orthorhombic Ti$_{5}$NbIr$_{6}$ (Immm), (001) slab, 12.2 Å slab | PBEsol | specific surface energy: 2.9 J/m2